Computed values

| Crystal | Space group | System | Functional | Remark | Result |
|---|---|---|---|---|---|
| Mg1 O6 Sr2 Te1 | C2/m | Mg_Sr center | r2SCAN with HSE06 band edges | - | donor level (+1/0) above E_v 0.76 eV; donor level (+1/0) below E_c 3.82 eV; transition level (0/-2) above E_v 4.44 eV; transition level (0/-2) below E_c 0.14 eV |
| 2H-WSe2 | - | Nb_W-V_W pair | HSE06 hybrid DFT | - | acceptor level (0/-1) above E_v 0.32 eV; acceptor level (0/-1) below E_c 1.12 eV; double acceptor level (-1/-2) above E_v 0.88 eV; double acceptor level (-1/-2) below E_c 0.57 eV; triple acceptor level (-2/-3) above E_v 1.28 eV; triple acceptor level (-2/-3) below E_c 0.16 eV |
| tetragonal SrZrO3 | I4/mcm | Fe on Zr's site | HSE06 hybrid DFT | The perfect crystal gains by a distortion that a defect or a carrier set off in another calculation, so it is probably unstable at 0 K, and these numbers are for the undistorted form | acceptor level (0/-1) above E_v 1.24 eV; acceptor level (0/-1) below E_c 3.98 eV; double acceptor level (-1/-2) above E_v 3.70 eV; double acceptor level (-1/-2) below E_c 1.53 eV |
| B1 O12 S3 Y1 | C2/c | F_O center, Wyckoff position 8f (0.02, 0.11, 0.12) | r2SCAN with HSE06 band edges | - | donor level (+1/0) above E_v 3.22 eV; donor level (+1/0) below E_c 4.34 eV; acceptor level (0/-1) above E_v 3.37 eV; acceptor level (0/-1) below E_c 4.20 eV |
| Ba1 Ga1 H1 Sn1 | P3m1 | B_Sn center | r2SCAN with HSE06 band edges | - | acceptor level (0/-1) above E_v 0.23 eV; acceptor level (0/-1) below E_c 0.59 eV |
| hexagonal CsCdBr3 | - | V_Br center | r2SCAN+rVV10 with HSE06 band edges | further charges may be stable | transition level (+1/-1) above E_v 2.92 eV; transition level (+1/-1) below E_c 1.20 eV |
| Ag2SnGeS4 | Pmn21 | Sn on Ge's site | r2SCAN with HSE06 band edges | - | transition level (0/-2) above E_v 1.83 eV; transition level (0/-2) below E_c 0.36 eV |
| sillimanite (Al2SiO5) | Pnma | O_i center | HSE06 hybrid DFT | - | double donor level (+2/+1) above E_v 0.73 eV; double donor level (+2/+1) below E_c 6.34 eV; donor level (+1/0) above E_v 1.69 eV; donor level (+1/0) below E_c 5.38 eV; acceptor level (0/-1) above E_v 3.00 eV; acceptor level (0/-1) below E_c 4.07 eV |
| O6 Sc2 Te1 | P42/mnm | V_O center, 4f position, fractional coordinates 0.29, 0.29, 0 | r2SCAN with HSE06 band edges | further charges may be stable | double donor level (+2/+1) above E_v 1.82 eV; double donor level (+2/+1) below E_c 2.53 eV; donor level (+1/0) above E_v 1.83 eV; donor level (+1/0) below E_c 2.52 eV |
| C-type Y2O3 | - | N_O-H_i pair | PBE0 | the host may rearrange around N_O–H_i(+5); N_O–H_i(+5) may not be converged | transition level (+5/+4) above E_v 1.28 eV |
| Bi3GaS6 | Cmc21 | Bi vacancy, site 8b at 0.19 0.4 0.07 | HSE06 hybrid DFT | further charges may be stable | transition level (+3/+1) above E_v 0.78 eV; transition level (+3/+1) below E_c 1.36 eV; transition level (+1/-3) above E_v 1.23 eV; transition level (+1/-3) below E_c 0.91 eV |
| CuAuSe4 | P21/m | I on Se's site, site 2e at 0.65 0.25 0.07 | r2SCAN with HSE06 band edges | further charges may be stable | donor level (+1/0) above E_v 0.47 eV; donor level (+1/0) below E_c 0.02 eV |